DFT results

According to r2SCAN, RbIr$_{2}$Si$_{2}$ [I4/mmm, No. 139] has a ΔE$_{f}$ of -0.51 eV per atom.